First-principles data

[PET-OMat-S (machine-learned potential)] Pb3S2Se (space group P-3m1): cell volume per atom = 28.0 Å³ per atom
[r2SCAN+rVV10] ordered W0.25Mo0.75O3 (space group Amm2): cell volume per atom = 12.2 Å³ per atom